Calculations on As substituting for Se (next to 3 W) in WMoSe2S2 (P3m1) (1 in 8) with PBE+D3(BJ) yield an a of 3.225 angstrom, a cell length c of 12.26 angstrom, an average bond length at the dopant site (3 nearest neighbors) of 2.552 angstrom and a relative change in mean atomic volume of -0.838 %.
Calculations on Nb-site Sc in NbWS4 (P-6m2) (1/4 substitution) with PBE+D3(BJ) yield an a of 3.249 angstrom, a cell length c of 12.02 angstrom, an average bond length at the dopant site (6 nearest neighbors) of 2.506 angstrom and a relative change in mean atomic volume of 1.604 %.
Calculations on Sb-site Ge in InAlPSb (R3m) (25% Ge doping) with PBEsol yield an a of 4.129 angstrom, a cell length c of 21.17 angstrom, an average bond length at the dopant site (4 nearest neighbors) of 2.546 angstrom and a relative change in mean atomic volume of -3.527 %.
Calculations on Heusler LiPd2Ga (Fm-3m) with PBEsol yield an a of 5.966 angstrom.
Calculations on beryllium monoxide (P4_2/mnm) with r2SCAN yield an a of 4.612 angstrom, a cell length c of 2.686 angstrom, a ρ_calc of 2.908 g/cc, a mean NN distance of 1.614 angstrom and a minimum atomic pair distance r_min of 1.614 angstrom. Measurements on BeO (P42/mnm) find a = 4.75, c = 2.74 Å (β, high-temperature phase, prepared at 2100 C, X-ray diffraction) and a density of 2.69 g/cm³ (beta, tetragonal).
With PBE, we obtain for PtNiSi2 (Pmn21) an a of 3.521 angstrom, a unit-cell edge length b of 5.402 angstrom, a cell length c of 5.837 angstrom, a ρ_calc of 9.271 g/cc, a mean NN distance of 2.367 angstrom and a minimum atomic pair distance r_min of 2.362 angstrom.
With PBE+D3(BJ), we obtain for hafnium(IV) telluride (P-3m1) an a of 3.883 angstrom and a cell length c of 6.545 angstrom. In experiments on it, a = 3.95, c = 6.69 Å (1T).
Calculations on Al substituting for Sn in Sn3SiGe4 (P-43m) (1 in 12) with PBE yield an a of 6.028 angstrom, an average bond length at the dopant site (4 nearest neighbors) of 2.516 angstrom and a relative change in mean atomic volume of -1.407 %.
Calculations on C-site N in SnSiC2 (P-4m2) (1/16 substitution) with PBE yield an a of 3.311 angstrom, a cell length c of 4.790 angstrom, an average bond length at the dopant site (4 nearest neighbors) of 2.079 angstrom and a relative change in mean atomic volume of -0.349 %.
Calculations on In2NAs (Pmn21) with r2SCAN yield an a of 3.858 angstrom, a unit-cell edge length b of 6.942 angstrom, a cell length c of 6.302 angstrom, a ρ_calc of 6.268 g/cc, a mean NN distance of 2.290 angstrom and a minimum atomic pair distance r_min of 2.178 angstrom.
Calculations on SnSi3CGe3 (R3m) with PBE yield an a of 7.659 angstrom and a cell length c of 9.559 angstrom.
Calculations on ScInAlN3 (P3m1) with LDA yield an a of 3.099 angstrom and a cell length c of 7.552 angstrom.